Q: What does r2SCAN give for antiperovskite INa3O?
A: The ΔHf is -1.43 eV atom⁻¹.

Q: What does r²SCAN+rVV10 give for Bi12LaRh4 (#204)?
A: The ΔHf is -0.29 eV atom⁻¹.

Task: estimate the r²SCAN+rVV10 result for BaSrBi4 (Pm).
Answer: ΔHf -0.77 eV atom⁻¹

Q: What does r2SCAN give for BaZn2In (R3m)?
A: The ΔHf is -0.29 eV atom⁻¹.